Computed values

r2SCAN+rVV10 run on MoBr2F (space group Pmmn, No. 59) finished: E_f = -1.31 eV/atom
GGA-PBE run on Ta3Ir2B6 (space group Amm2, No. 38), NSP calculation finished: E_f = -0.56 eV/atom
r2SCAN+rVV10 run on TiBr2Cl (space group P-1) finished: E_f = -1.62 eV/atom
GGA-PBE run on Suzuki-type Na6MnCl8 finished: E_f = -1.71 eV/atom
r2SCAN+U run on LiFeWO4Cl (space group P2_1/m, No. 11) finished: E_f = -2.02 eV/atom
r²SCAN run on MgSc2O4 (space group Fd-3m, No. 227) finished: E_f = -3.56 eV/atom
r2SCAN+U+rVV10 run on cesium manganese bromide (space group P6_3/mmc, No. 194) finished: E_f = -1.64 eV/atom
r²SCAN run on Cu11O6 (space group C2/m, No. 12) finished: E_f = -0.48 eV/atom